DFT results

## GeSi5N8 [Pm], -2% (010) biaxial strain
r²SCAN results
hole mass (harmonic mean over directions): 1.003 m_e
energy relative to the unstrained cell: 15.94 meV/atom
mean in-plane stress, positive in tension: -11.67 GPa

## InGaTe2, sheet
PBE results
remark: doubtful
electron affinity: 3.49 eV